Computed values

compound & system & functional & remark & core-level Zn 2p binding-energy shift (relative to its element's mean in the defect-free film) [eV] \\
\hline
a-InGaZnO₄ at a low density of 5.24 g/cm³ & Zn atom (neighbours O at 1.97, 1.98, 2.11 and 2.31 Å; H at 1.74 Å; nearest metal Ga at 2.78 Å; 1.74 Å from the defect) at an O vacancy holding one H (charge +1; as H on metal; the missing O was bonded to 1 In and 2 Zn; nearest metals Zn at 1.8 Å, In at 2.2 Å, Zn at 2.9 Å, Ga at 3.1 Å and Ga at 3.2 Å) & HSE06 ΔSCF on r2SCAN geometries & not checked against measurements; a learned potential made the glass; without the cell's charged background, about 0.2 eV higher per unit of positive charge & 0.28 \\